Within r²SCAN+rVV10, Sc₅C (space group R-3m, #166) is found to have a shear modulus of 38 GPa and a Young's modulus of 97 GPa.
Within r2SCAN meta-GGA, Hf6Pt7Al16 (space group Fm-3m) is found to have a shear modulus of 91 GPa and a Young's modulus of 230 GPa.
Within r²SCAN+D4, TmBiTe3 (space group R3m) is found to have a shear modulus of 19 GPa and a Young's modulus of 45 GPa.
monoclinic GeP was studied in r²SCAN+rVV10, where its shear modulus equals 27 GPa and its Young's modulus equals 65 GPa.
Sr₃Ga₃SbSi₂O₁₄ (space group P321, #150) was studied in r2SCAN meta-GGA, where its shear modulus equals 50 GPa and its Young's modulus equals 132 GPa.
Within r2SCAN meta-GGA, PdAuSn₂ (space group P-3m1, #164) is found to have a shear modulus of 29 GPa and a Young's modulus of 80 GPa.
Ta₅W₄ (space group I4/mmm, #139) was studied in r²SCAN+rVV10, where its shear modulus equals 76 GPa and its Young's modulus equals 208 GPa.
Within r²SCAN+rVV10, CdZr(AsO₄)₂ (space group C2/m, #12) is found to have a shear modulus of 38 GPa and a Young's modulus of 96 GPa.